Computed values

bare Cu(111) versus hydroxylated monoclinic ZrO2(-111), with 4.5 bridging OH per nm², initial uptake of HfCl4 after the inhibitor bis(dimethylamino)dimethylsilane (100 Pa; a full layer wherever it stays), P_prec = 10 Pa; transition-state theory on optB88-vdW//r2SCAN+rVV10 (no better than guessing on published processes) (remark: r2SCAN+rVV10 missed its lab check on sticking probabilities; first steps on ideal surfaces, not a film's selectivity; the limits are for a further step that takes 1 s or no time; this approach missed its lab check on selectivity; uptake on ZrO2 is rough); lower limit of log10 of the uptake rate on Cu(111) over that on ZrO2 (150 °C): 25.0; lower limit of log10 of the uptake rate on Cu(111) over that on ZrO2 (250 °C): 18.0; upper limit of log10 of the uptake rate on Cu(111) over that on ZrO2 (150 °C): 33.1; upper limit of log10 of the uptake rate on Cu(111) over that on ZrO2 (250 °C): 27.6